First-principles data

Task: estimate the MACE-MPA-0 (machine-learned potential) result for Ag substituting for Ni in Ni3Si (space group Pm-3m) (1 in 24).
Answer: ΔE_sub 1.87 eV

Task: estimate the RPBE result for Sb_Bi in Li2MgBi (space group No. 123) (1 in 8) (remark: doubtful: it includes the strain energy of another functional's geometry).
Answer: ΔE_sub -0.32 eV

Task: estimate the DFT-PBEsol result for Cd_Mg in Mg2VBr6 (space group No. 162) (1 in 6).
Answer: ΔE_sub 2.00 eV

Q: What does DFT-PBEsol give for Al_Cd in CdZn2S3 (space group No. 156) (1 in 4)?
A: The ΔE_sub is 0.10 eV.

Task: estimate the rev-vdW-DF2 result for Sb_Te (3-fold site) in GeBi2Te4 (space group No. 166) (1 in 16).
Answer: ΔE_sub 0.71 eV

Q: What does optB86b-vdW give for Zn_Li (next to 4 Li, 1 Na and 3 Sc) in NaLi6Sc (space group No. 166) (1 in 24) (remark: doubtful: it includes the strain energy of another functional's geometry)?
A: The ΔE_sub is -0.86 eV.

Task: estimate the DFT-PBEsol result for C_N (site 5 of 8) in Si5GeN8 (space group No. 6) (1 in 16).
Answer: ΔE_sub 3.82 eV

Task: estimate the DFT-PBE result for P_Si in zincblende SiC (1 in 16) (remark: doubtful: it includes the strain energy of another functional's geometry).
Answer: ΔE_sub 1.46 eV

Task: estimate the DFT-PBEsol result for Ni_Co in Fe7Co (space group No. 229) (1 in 4).
Answer: ΔE_sub 0.28 eV

Task: estimate the DFT-PBEsol result for Ge_As in ThCr2Si2-type BaRu2As2 (1 in 10) (remark: doubtful: it includes the strain energy of another functional's geometry).
Answer: ΔE_sub 0.56 eV

Q: What does DFT-r2SCAN give for C_N (site 3 of 4) in Hf8N5 (space group No. 115) (1 in 10)?
A: The ΔE_sub is 1.59 eV.

Q: What does PW91 give for Ta_Mo in WMoO6 (space group No. 99) (1 in 4) (remark: doubtful: it includes the strain energy of another functional's geometry)?
A: The ΔE_sub is -1.30 eV.

Task: estimate the DFT (LDA) result for Sn substituting for Sb (site 1 of 2) in GeBi2Sb2Te7 (space group P3m1) (1 in 6) (remark: doubtful: it includes the strain energy of another functional's geometry).
Answer: ΔE_sub -0.10 eV

Task: estimate the SevenNet-l3i5+D3(BJ) (machine-learned potential) result for Al_Ge (site 1 of 2) in HfZrGe2O8 (space group No. 119) (1 in 6).
Answer: ΔE_sub -1.36 eV

Q: What does PET-OMat-S (machine-learned potential) give for Br_S in CuGaSSe (space group No. 9) (under +0.75% of biaxial strain in the (001) plane ({001} on the underlying tetragonal axes), 1 in 8)?
A: The ΔE_sub is 0.93 eV.

Q: What does AM05 give for Tc_Re in RbReO4 (space group No. 15) (1 in 4) (remark: doubtful: it includes the strain energy of another functional's geometry)?
A: The ΔE_sub is 1.03 eV.